First-principles data

When hexagonal MoN<sub>2</sub>Ta (#174) is calculated with PET-OMat-S (machine-learned potential), the VRH shear modulus G is 123.9 GPa, the Young's modulus E in the Hill approximation is 329.6 GPa, the C<sub>11</sub> is 458.2 GPa, the C<sub>12</sub> is 282.0 GPa, the C<sub>13</sub> is 202.8 GPa and the C<sub>33</sub> is 621.2 GPa.
We ran PBE on rhombohedral Mg<sub>2</sub>O<sub>5</sub>Zn<sub>3</sub> (#166) (at 9 GPa) and found that its unit-cell edge length a is 2.992 angstrom, its lattice parameter c is 36.65 angstrom, its ρ<sub>calc</sub> is 5.695 g cm⁻³, its mean NN distance is 2.108 angstrom, its shortest O–neighbor distance in the first coordination shell is 2.084 angstrom and its d<sub>max</sub> from O to its first coordination shell is 2.137 angstrom.
When tetragonal AsO<sub>8</sub>PSc<sub>2</sub> (#119) (+0.75% biaxial strain in the (001) plane) is calculated with r2SCAN, the harmonic mean of the directional hole effective masses is 3.236 m0, the ΔE vs. the undeformed cell is 0.769 meV per atom and the ⟨σ<sub>∥</sub>⟩ (tension positive) is 1.891 GPa.
When Bi₂AlFeO₆ (R3, rhombohedral) (ε_[0001] = +3%, uniaxial) is calculated with HSEsol (remark: not the ground state), the magnetic moment is 0.50 μ_B/atom.